DFT results

Task: estimate the HSE06 hybrid DFT result for NaSrP (P-62m).
Answer: computed E_g (direct) 2.00 eV